Simulation summary

At the r²SCAN+U+rVV10 level, VNICl₃ (P1̄) shows a nearest-neighbour bond length d(V–N) of 1.62 Å, a nearest-neighbour bond length d(N–I) of 1.97 Å and a nearest-neighbour bond length d(V–Cl) of 2.25 Å. According to DFT (r2SCAN), monoclinic zinc orthoborate has a nearest-neighbour bond length d(B–O) of 1.36 Å and a nearest-neighbour bond length d(Zn–O) of 1.90 Å. According to r²SCAN+rVV10, Ra₂H₂Te (I4/mmm) has a nearest-neighbour bond length d(Ra–H) of 2.74 Å and a nearest-neighbour bond length d(Ra–Te) of 3.76 Å. According to DFT (r2SCAN), Sc₄GeC₂Sb (P6̄m2) has a nearest-neighbour bond length d(Sc–C) of 2.27 Å, a nearest-neighbour bond length d(Sc–Ge) of 2.92 Å and a nearest-neighbour bond length d(Sc–Sb) of 3.11 Å. According to DFT (r2SCAN), BaLaMg₁₀ (Pmmm) has a shortest Mg–Mg bond length of 3.01 Å, a nearest-neighbour bond length d(La–Mg) of 3.48 Å and a nearest-neighbour bond length d(Ba–Mg) of 3.62 Å. According to DFT (r2SCAN), TmPdGa (Pnma) has a nearest-neighbour bond length d(Pd–Ga) of 2.57 Å and a nearest-neighbour bond length d(Tm–Pd) of 2.87 Å. At the DFT (r2SCAN) level, Heusler Fe2CrGa (Fm-3m) shows a nearest-neighbour bond length d(Fe–Cr) of 2.51 Å and a nearest-neighbour bond length d(Fe–Ga) of 2.51 Å. According to DFT (r2SCAN), Sc₃Co₂Si₄ (C2/m) has a nearest-neighbour bond length d(Co–Si) of 2.22 Å, a nearest-neighbour bond length d(Sc–Co) of 2.70 Å and a nearest-neighbour bond length d(Sc–Si) of 2.74 Å. According to DFT (r2SCAN), RbSF₅ (Pnma) has a nearest-neighbour bond length d(S–F) of 1.61 Å and a nearest-neighbour bond length d(Rb–F) of 2.89 Å. According to r²SCAN+rVV10, NbSeCl₃ (P2/c) has a shortest Se–Se bond length of 2.31 Å and a nearest-neighbour bond length d(Nb–Cl) of 2.36 Å. At the DFT (r2SCAN) level, TaCrCo (Amm2) shows a shortest Cr–Cr bond length of 2.34 Å, a shortest Co–Co bond length of 2.35 Å, a nearest-neighbour bond length d(Cr–Co) of 2.38 Å and a nearest-neighbour bond length d(Ta–Co) of 2.79 Å. At the DFT (r2SCAN) level, HfPd₆Cu₂ (C2/m) shows a nearest-neighbour bond length d(Hf–Pd) of 2.64 Å and a nearest-neighbour bond length d(Pd–Cu) of 2.65 Å. According to DFT (r2SCAN), LaRu₂ (P6₃/mmc) has a shortest Ru–Ru bond length of 2.62 Å and a nearest-neighbour bond length d(La–Ru) of 3.13 Å. According to DFT (r2SCAN), V₂FeRuSb₂ (Pm) has a nearest-neighbour bond length d(V–Fe) of 2.48 Å, a nearest-neighbour bond length d(Fe–Sb) of 2.51 Å, a nearest-neighbour bond length d(V–Ru) of 2.56 Å and a nearest-neighbour bond length d(Ru–Sb) of 2.59 Å. According to DFT (r2SCAN), BaCu₂F₈ (I422) has a nearest-neighbour bond length d(Cu–F) of 1.75 Å and a nearest-neighbour bond length d(Ba–F) of 2.67 Å. At the DFT (r2SCAN) level, TiNi6Zn5 (P2/m) shows a nearest-neighbour bond length d(Ni–Zn) of 2.48 Å and a nearest-neighbour bond length d(Ti–Ni) of 2.50 Å. At the DFT (r2SCAN) level, Ni3Bi2Se2 (R-3m) shows a nearest-neighbour bond length d(Ni–Se) of 2.28 Å and a nearest-neighbour bond length d(Ni–Bi) of 2.82 Å. At the r²SCAN+U level, manganostibite (Mn₇SbO₈(AsO₄)) shows a nearest-neighbour bond length d(As–O) of 1.70 Å, a nearest-neighbour bond length d(Sb–O) of 1.99 Å and a nearest-neighbour bond length d(Mn–O) of 2.03 Å. According to DFT (r2SCAN), Sc₂HfZrP₄ (P2/m) has a nearest-neighbour bond length d(Hf–P) of 2.63 Å, a nearest-neighbour bond length d(Sc–P) of 2.63 Å and a nearest-neighbour bond length d(Zr–P) of 2.65 Å. At the r²SCAN+rVV10 level, KBaPSe4 (Pnma) shows a nearest-neighbour bond length d(P–Se) of 2.20 Å, a nearest-neighbour bond length d(Ba–Se) of 3.24 Å and a nearest-neighbour bond length d(K–Se) of 3.49 Å. At the DFT (r2SCAN) level, Y₄Ir₂Ag (R3̄m) shows a nearest-neighbour bond length d(Y–Ir) of 2.89 Å and a nearest-neighbour bond length d(Y–Ag) of 3.03 Å. According to DFT (r2SCAN), AgCu₂HS₂O₁₀ (C2/m) has a nearest-neighbour bond length d(H–O) of 1.20 Å, a nearest-neighbour bond length d(S–O) of 1.44 Å, a nearest-neighbour bond length d(Cu–O) of 1.82 Å and a nearest-neighbour bond length d(Ag–O) of 2.58 Å. According to r²SCAN+rVV10, CaCd₃Cl₈ (R3̄m) has a nearest-neighbour bond length d(Cd–Cl) of 2.64 Å and a nearest-neighbour bond length d(Ca–Cl) of 2.72 Å. According to DFT (r2SCAN), KTaWO₆ (Ima2) has a nearest-neighbour bond length d(W–O) of 1.76 Å, a nearest-neighbour bond length d(Ta–O) of 1.94 Å and a nearest-neighbour bond length d(K–O) of 2.76 Å.